Calculated properties

crystal  case  functional  result
zircon (ZrSiO4)  interstitial H atom adjacent to an interstitial H atom, charge 0, C2 symmetry, local vibrational mode: the highest of 2, mainly a stretch of H-H  r2SCAN  anharmonic fundamental wavenumber (along this mode alone) 4202 cm-1; anharmonic first-overtone wavenumber 8169 cm-1; anharmonic fundamental wavenumber (with D in place of both H) 3021 cm-1; anharmonic H/D wavenumber ratio 1.391; anharmonic change of the wavenumber (from the harmonic one) -5.2 %
cubic gallium(III) arsenide  vacancy on the Ga sublattice adjacent to an interstitial H atom, charge -2, C3v symmetry, local vibrational mode: the highest of 2, mainly a stretch of As-H  r2SCAN  anharmonic fundamental wavenumber (along this mode alone) 2049 cm-1; anharmonic first-overtone wavenumber 3975 cm-1; anharmonic fundamental wavenumber (with D in place of H) 1483 cm-1; anharmonic H/D wavenumber ratio 1.382; anharmonic change of the wavenumber (from the harmonic one) -5.4 %